DFT results

transition state of the gas-phase silylation Pt(CH3)2(cod) + Si2Cl6 → Pt(SiCl3)(CH3)(cod) + SiCl3CH3, singlet path, step 1 of 2; cod: 1,5-cyclooctadiene by ωB97X-D3(BJ) → Si-C distance (bond that the reaction forms) 3.25 Å, Si-C Mayer bond order (bond that the reaction forms) 0.00
B1 MgO, Li_Mg–V_Mg complex, charge -1, spin 1, about C2v symmetry, nucleus: Mg with 6 O at 2.02 to 2.20 Å, 2.2 Å from the atom with the most spin, mean of 2 alike by DD-PBE0 on HSE06 geometries (remark: the isotropic part lacks core polarization) → isotropic ²⁵Mg hyperfine coupling a 1.94 MHz, axial ²⁵Mg hyperfine coupling b (A∥ = a + 2b) -0.57 MHz
Mo(110) surface with a 1/2 ML (2×1) oxygen overlayer in threefold sites, surface O atom (bonded to H and 2 Mo; donating an H bond to O; 0.5 Å above the adsorbate-free surface's top heavy atom) beside reacted BuPO3H2 (split into C4H10O3P (on Mo) and H (on O)), coverage 0.55 per nm² by PBEsol ΔSCF on r2SCAN+rVV10 geometries (remark: its lab check passed, but had no case like this; other products may be lower) → core-level O 1s binding energy (from the Fermi level, calibrated to one measured line) 531.18 eV
a free-standing (001) film of 6 cation layers cut from polar orthorhombic (Pca21) HfO2, polar axis c, with 1 H2O taken up on each face per 26 Å² cell, faces named by its polarization as cut by r2SCAN+rVV10 (remark: not checked against measurements; the film left that phase as it relaxed, and what it became depends on the search; sensitive to the arrangement of H; the k-mesh can miss a band edge) → electron affinity (polarization's positive face) 1.97 eV
the reaction N2H4* → NH2NH* + H* on Ru(0001) precovered with 2.0 tmm per nm², 1.02 nm² cell, tmm: trimethylenemethane by harmonic transition-state theory on RPBE//rev-vdW-DF2 → log10 of the forward rate constant in s⁻¹ (200 °C) 6.4, log10 of the forward rate constant in s⁻¹ (300 °C) 7.6, log10 of the forward rate constant in s⁻¹ (400 °C) 8.4, log10 of the backward rate constant in s⁻¹ (300 °C, per site at unit coverages) 0.3
a single Al adatom at a B step (with a triangular microfacet) of Ag(111) by RPBE (remark: the same calculation in r2SCAN+rVV10 missed its lab check on barriers; the adatom is metastable, as it's lower once it enters or rearranges the surface) → hopping barrier on the upper terrace 0.024 eV, hopping barrier along the step's foot 0.220 eV, barrier for descending the step by a hop, from its upper edge 0.335 eV, Ehrlich-Schwoebel barrier by a hop (descent saddle less terrace saddle) 0.311 eV, barrier for descending the step by exchange, from its upper edge 0.010 eV, Ehrlich-Schwoebel barrier by exchange (descent saddle less terrace saddle) -0.014 eV
cyclo-C(CHCH3)CHCHCHCH adsorbed on Rh(100) by rev-vdW-DF2 (remark: this method missed its lab check on binding energies) → harmonic free energy of adsorption at 10 Pa (200 °C) -2.59 eV, harmonic free energy of adsorption at 10 Pa (300 °C) -2.29 eV, harmonic free energy of adsorption at 10 Pa (400 °C) -2.00 eV
single-silanol-terminated (101) surface of α-cristobalite SiO2 with a hydroxyl density of 4.9 nm⁻², etch step (*O)3SiF + HF(g) → (*O)2SiF2 + *OH (HF breaking the Si-O back bond; biaxially strained by -4%), 1.50 nm² cell by r2SCAN+rVV10 (remark: charges from the smooth valence density) → total Bader charge of the atoms that came from the gas (at the transition state) -0.10 e, total Bader charge of the atoms that came from the gas (with the products adsorbed) -0.14 e